W(CO)6 adsorbed on bare GaN(10-10), coverage 1.01 per nm², reacted: split into WC6O5 (on Ga and N) and O (on Ga), 1 C-O bond opened by RPBE-D3//r2SCAN+rVV10 (remark: not checked against measurements; other products may be lower) → reactive chemisorption energy, gas-phase reference (negative = exothermic) -3.19 eV
GaMe3 adsorbed on Ge(100)-(2×1), with one SH and one H on each dimer, and every SH on the same side of the row, coverage 0.78 per nm², reacted: split into GaC2H7S (with SH from the surface, unbound) and CH3 (on Ge), 1 Ga-C bond opened by RPBE-D3//r2SCAN+rVV10 (remark: not checked against measurements; other products may be lower) → reactive chemisorption energy, gas-phase reference (negative = exothermic) -0.87 eV
Si2Cl6/a-HfO2 (6.7 F nm⁻²), coverage 0.84 per nm², reacted: split into Si2FCl5 (with F from the surface, on Hf) and Cl (on Hf), 1 Si-Cl bond opened by ωB97M-V//r2SCAN+rVV10 (remark: not checked against measurements; one small patch, and a learned potential made the glass; the surface is metastable, as it has a lower form; other products may be lower) → reactive chemisorption energy, gas-phase reference (negative = exothermic) -1.33 eV
H2O2 on clean Cu(100), coverage 0.99 per nm², reacted: split into 2 × OH (on Cu), 1 O-O bond opened by rev-vdW-DF2 (remark: the same calculation in r2SCAN+rVV10 missed its lab check; other products may be lower) → reactive chemisorption energy, gas-phase reference (negative = exothermic) -3.89 eV
XeF2 adsorbed on fluorinated bixbyite Y2O3(111), with 3.1 bridging F per nm², coverage 0.52 per nm², reacted: split into Xe (on Y) and 2 × F (on Y), 2 Xe-F bonds opened by RPBE-D3//r2SCAN+rVV10 (remark: not checked against measurements; other products may be lower) → reactive chemisorption energy, gas-phase reference (negative = exothermic) -2.73 eV
Sn(NMe2)4 adsorbed on Si(100)-(2×1), with one F on each dimer atom, coverage 0.85 per nm², reacted: split into SnC6H18N3F (with F from the surface, unbound) and C2H6N (on Si), 1 Sn-N bond opened by ωB97M-V//r2SCAN+rVV10 (remark: not checked against measurements; other products may be lower) → reactive chemisorption energy, gas-phase reference (negative = exothermic) -1.53 eV
Si2Cl6 adsorbed on bare β-Si3N4(0001), coverage 0.67 per nm², reacted: split into Si2Cl4 (on N and Si) and 2 × Cl (on Si), 3 Si-Cl bonds opened and 1 Si-Cl bond formed by RPBE-D3//r2SCAN+rVV10 (remark: not checked against measurements; the surface is metastable, as it has a lower form; other products may be lower) → reactive chemisorption energy, gas-phase reference (negative = exothermic) -6.24 eV
Cl2 adsorbed on Si0.5Ge0.5(100) with OH on the Si and H on the Ge of each dimer, on alternate sides of the row, coverage 0.82 per nm², reacted: split into Cl (on Ge) and Cl (on Si), 1 Cl-Cl bond opened by ωB97M-V//r2SCAN+rVV10 (remark: not checked against measurements; one random arrangement of the alloy; other products may be lower) → reactive chemisorption energy, gas-phase reference (negative = exothermic) -3.83 eV